DFT results

| crystal | space group | functional | result |
|---|---|---|---|
| BaMgCu | I4/mmm | r²SCAN | intraband plasma frequency 3.68 eV; RMS Fermi velocity 4.49 ×10⁵ m/s; ρλ 17.9 ×10⁻¹⁶ Ω m²; smallest principal plasma frequency 2.82 eV; maximum plasma energy ħω_p 4.04 eV; resistivity–mean free path product along the best axis 15.1 ×10⁻¹⁶ Ω m² |
| Cu₃S₂ | P4̄2₁m, no. 113 | r²SCAN | intraband plasma frequency 1.88 eV; RMS Fermi velocity 1.77 ×10⁵ m/s; ρλ 27.8 ×10⁻¹⁶ Ω m²; smallest principal plasma frequency 1.84 eV; maximum plasma energy ħω_p 1.95 eV; resistivity–mean free path product along the best axis 26.8 ×10⁻¹⁶ Ω m² |
| Pd₇InAs₂Te₂ | I4/mmm, no. 139 | r²SCAN | intraband plasma frequency 4.79 eV; RMS Fermi velocity 7.81 ×10⁵ m/s; ρλ 17.9 ×10⁻¹⁶ Ω m²; smallest principal plasma frequency 2.00 eV; maximum plasma energy ħω_p 5.70 eV; resistivity–mean free path product along the best axis 13.3 ×10⁻¹⁶ Ω m² |
| cubic double perovskite Ba₂CaOsO₆ | - | r²SCAN | intraband plasma frequency 1.48 eV; RMS Fermi velocity 1.52 ×10⁵ m/s; ρλ 36.1 ×10⁻¹⁶ Ω m²; degree of spin polarization of the current 100 % |
| La₂PtAg | P4/mmm, no. 123 | r²SCAN | intraband plasma frequency 4.91 eV; RMS Fermi velocity 4.89 ×10⁵ m/s; ρλ 10.7 ×10⁻¹⁶ Ω m²; smallest principal plasma frequency 4.90 eV; maximum plasma energy ħω_p 4.94 eV; resistivity–mean free path product along the best axis 10.6 ×10⁻¹⁶ Ω m² |
| VBeH | Cmcm, no. 63 | r²SCAN | intraband plasma frequency 2.48 eV; RMS Fermi velocity 4.09 ×10⁵ m/s; ρλ 33.9 ×10⁻¹⁶ Ω m²; smallest principal plasma frequency 2.09 eV; maximum plasma energy ħω_p 2.74 eV; resistivity–mean free path product along the best axis 29.0 ×10⁻¹⁶ Ω m² |
| La2Pd6Si3 | P-62m | r²SCAN | intraband plasma frequency 3.17 eV; RMS Fermi velocity 3.40 ×10⁵ m/s; ρλ 20.6 ×10⁻¹⁶ Ω m²; smallest principal plasma frequency 3.11 eV; maximum plasma energy ħω_p 3.29 eV; resistivity–mean free path product along the best axis 16.7 ×10⁻¹⁶ Ω m² |
| SrCu₂In₅ | Immm, no. 71 | r²SCAN | intraband plasma frequency 4.97 eV; RMS Fermi velocity 8.91 ×10⁵ m/s; ρλ 18.4 ×10⁻¹⁶ Ω m²; smallest principal plasma frequency 4.31 eV; maximum plasma energy ħω_p 5.85 eV; resistivity–mean free path product along the best axis 13.6 ×10⁻¹⁶ Ω m² |
| Zr₆AlSn₂ | P6̄2m, no. 189 | r²SCAN | intraband plasma frequency 2.61 eV; RMS Fermi velocity 2.89 ×10⁵ m/s; ρλ 22.2 ×10⁻¹⁶ Ω m²; smallest principal plasma frequency 1.71 eV; maximum plasma energy ħω_p 3.81 eV; resistivity–mean free path product along the best axis 10.7 ×10⁻¹⁶ Ω m² |
| KPdF6 | R-3m | r²SCAN | intraband plasma frequency 0.87 eV; RMS Fermi velocity 1.04 ×10⁵ m/s; ρλ 68.8 ×10⁻¹⁶ Ω m²; smallest principal plasma frequency 0.73 eV; maximum plasma energy ħω_p 0.94 eV; resistivity–mean free path product along the best axis 60.5 ×10⁻¹⁶ Ω m² |
| Ti4ZnSn | C2/m | r²SCAN | intraband plasma frequency 2.26 eV; RMS Fermi velocity 2.67 ×10⁵ m/s; ρλ 29.6 ×10⁻¹⁶ Ω m²; smallest principal plasma frequency 1.91 eV; maximum plasma energy ħω_p 2.62 eV; resistivity–mean free path product along the best axis 24.8 ×10⁻¹⁶ Ω m² |
| CaPt₂Zn₅ | Immm, no. 71 | r²SCAN | intraband plasma frequency 5.78 eV; RMS Fermi velocity 7.79 ×10⁵ m/s; ρλ 12.1 ×10⁻¹⁶ Ω m²; smallest principal plasma frequency 5.65 eV; maximum plasma energy ħω_p 5.87 eV; resistivity–mean free path product along the best axis 11.8 ×10⁻¹⁶ Ω m² |
| Y₂RuPtAl₄ | Amm2, no. 38 | r²SCAN | intraband plasma frequency 3.61 eV; RMS Fermi velocity 4.20 ×10⁵ m/s; ρλ 17.1 ×10⁻¹⁶ Ω m²; smallest principal plasma frequency 3.13 eV; maximum plasma energy ħω_p 4.35 eV; resistivity–mean free path product along the best axis 12.2 ×10⁻¹⁶ Ω m² |
| YCuGe | P63/mmc | r²SCAN | intraband plasma frequency 2.65 eV; RMS Fermi velocity 3.87 ×10⁵ m/s; ρλ 34.6 ×10⁻¹⁶ Ω m²; smallest principal plasma frequency 1.76 eV; maximum plasma energy ħω_p 3.00 eV; resistivity–mean free path product along the best axis 28.1 ×10⁻¹⁶ Ω m² |
| Ca2RhZn3 | R-3m | r²SCAN | intraband plasma frequency 4.42 eV; RMS Fermi velocity 5.00 ×10⁵ m/s; ρλ 13.5 ×10⁻¹⁶ Ω m²; smallest principal plasma frequency 3.52 eV; maximum plasma energy ħω_p 4.81 eV; resistivity–mean free path product along the best axis 11.7 ×10⁻¹⁶ Ω m² |
| BaAg₅Al₇ | Imm2, no. 44 | r²SCAN | intraband plasma frequency 4.60 eV; RMS Fermi velocity 8.04 ×10⁵ m/s; ρλ 19.5 ×10⁻¹⁶ Ω m²; smallest principal plasma frequency 4.30 eV; maximum plasma energy ħω_p 5.10 eV; resistivity–mean free path product along the best axis 15.9 ×10⁻¹⁶ Ω m² |